DFT results

- trigonal Pb<sub>3</sub>Se<sub>2</sub>Te(11-20) slab [No. 164], 8.8 Å film: HSE12s theoretical band gap 1.59 eV
- tetragonal ZrGeO<sub>4</sub>(110) slab [No. 141], 11.9 Å film: DFT (r2SCAN) theoretical band gap 4.36 eV
- rhombohedral SrCa<sub>8</sub>Bi<sub>6</sub> [No. 148]: DFT (r2SCAN) theoretical band gap 0.91 eV
- YMnAu<sub>4</sub>, (110) thin film, about 8 Å thick, with Pd for the outermost Au: hybrid DFT (HSE06) theoretical band gap 0.00 eV
- monoclinic Sr<sub>2</sub>Na<sub>4</sub>SeS<sub>3</sub> [No. 8]: hybrid DFT (HSE06) theoretical band gap 3.79 eV
- Tl2HSBr [P21/m]: hybrid DFT (HSE06) theoretical band gap 2.48 eV
- BePbSb2 [I-42d]: DFT (LDA) theoretical band gap 0.00 eV
- S [C2221]: HSE06+D3(BJ) theoretical band gap 2.67 eV [experiment: S (native sulfur, Fddd): band gap 2.6 eV (approximate)]
- Ga2AlInP3As [Cm]: HSEsol theoretical band gap 1.85 eV
- rhombohedral Li<sub>4</sub>BaBi<sub>2</sub> [No. 166]: DFT-PBEsol theoretical band gap 0.35 eV
- orthorhombic InGaNAs(110) slab [No. 26], 16.4 Å film: HISS+SOC theoretical band gap 1.27 eV
- BeGeSb2 [I-42d]: hybrid DFT (HSE06) theoretical band gap 0.54 eV
- trigonal Y<sub>3</sub>IrAg<sub>2</sub>(10-10) slab [No. 164], 4.3 Å film: vdW-DF3-opt2 theoretical band gap 0.00 eV
- monoclinic Y<sub>4</sub>PdNi(001) slab [No. 15], 10.2 Å film: hybrid DFT (HSE06) theoretical band gap 0.00 eV
- monoclinic MgCd<sub>2</sub>Hg<sub>2</sub>O<sub>5</sub> [No. 12]: hybrid DFT (HSE06) theoretical band gap 0.00 eV
- W<sub>3</sub>Al<sub>8</sub>, (100) thin film, about 13 Å thick ({320} on the underlying tetragonal axes), with Co for the outermost Al: hybrid DFT (HSE06) theoretical band gap 0.00 eV
- tetragonal Y<sub>3</sub>PdZn<sub>2</sub> [No. 123]: DFT-PBEsol theoretical band gap 0.00 eV
- monoclinic TlNi<sub>3</sub>O<sub>6</sub>(100) slab [No. 12], 9.4 Å film: PBEsol+DMFT theoretical band gap 0.00 eV
- rhombohedral AgCu(11-20) slab [No. 166], 4.1 Å film: vdW-DF-cx theoretical band gap 0.00 eV
- orthorhombic CsLu<sub>2</sub>Br<sub>7</sub> [No. 65]: DFT (r2SCAN) theoretical band gap 3.57 eV
- orthorhombic BaZnGa(010) slab [No. 62], 9.7 Å film: hybrid DFT (HSE06) theoretical band gap 0.00 eV
- gamma-TeO<sub>2</sub>(100) slab, 8.6 Å film: HISS theoretical band gap 4.32 eV [experiment: bulk TeO2 (amorphous): optical gap 3.79 eV (bulk glass)]
- BiSbV2O8 [Pnc2]: MS-PBEl theoretical band gap 2.27 eV
- orthorhombic TiTaMo<sub>2</sub>(001) slab [No. 63], 9.0 Å film: HSE12 theoretical band gap 0.00 eV
- Heusler ScPd<sub>2</sub>In(110) slab, 4.6 Å film: DFT (r2SCAN) theoretical band gap 0.00 eV
- monoclinic NbSn<sub>3</sub>S<sub>8</sub> [No. 12], free-standing 2D crystal, 1 layer: DFT (r2SCAN) theoretical band gap 0.00 eV
- KRb3Al4As4O2 [P1]: hybrid DFT (HSE06) theoretical band gap 2.61 eV
- AgCu2AuSn2 [Cmcm], (010) surface, 12.6 Å film: hybrid DFT (HSE06) theoretical band gap 0.00 eV
- Hf2Zr2NbN5 [I4mm], (110) surface, 6.7 Å film: DFT-PBEsol theoretical band gap 0.00 eV
- tetragonal ZrTaSi(100) slab [No. 129], 5.7 Å film: HISS theoretical band gap 0.00 eV
- TiZrTaSe6 [R3], sheet, 1 layer: DFT (LDA) theoretical band gap 0.00 eV
- B2 ScIr [Pm-3m], (110) surface, 6.8 Å film: DFT-PBEsol theoretical band gap 0.00 eV